First-principles data

| crystal | symmetry | system | theory | remark | result |
|---|---|---|---|---|---|
| Sc2Pt3Si5 | Ibam | - | r2SCAN meta-GGA | - | net magnetic moment μ 0.00 μB per atom |
| LiTa3O8 | P21/c | (102) surface | r2SCAN meta-GGA | - | surface formation energy 1.14 J m-2 |
| Dy4SnTe3 | I4/mmm | (100) surface | r2SCAN meta-GGA | on (100), N next to Dy, H to Dy and Sn | NH₃ dissociation barrier relative to the adsorbed molecule at the r2SCAN level 1.23 eV; r2SCAN E_act for surface dissociation of NH₃ (gas-phase initial state) 0.17 eV; r2SCAN transition-state energy for NH₃ dissociation 0.172 eV |
| SrMgAu5 | I-4m2 | - | r2SCAN meta-GGA | - | average volume per atom 20.2 Å3/atom |